bulk Janus 3R-molybdenum sulfide selenide | r²SCAN+D4, averaged at 300 K | average hole effective mass 0.85 mₑ
K2Pt2B (space group Fd-3m) | a learned potential | MLIP-relaxed energy of the most stable alternative polymorph from a structure search relative to the MLIP-relaxed crystal -373 meV per atom
double perovskite Ba2MgMoO6, gap: G0W0, wavelength: 589, thickness: 500 | an independent-particle absorption spectrum (r²SCAN, shifted to G0W0's gap) | calculated offset of the absorption edge above E_g 0.31 eV | n at 589 nm 2.23 | birefringence Δn at 589 nm 0.000
zinc succinate (ZnH4C4O4) (space group C2) | r2SCAN | total magnetic moment per atom 0.00 μB per atom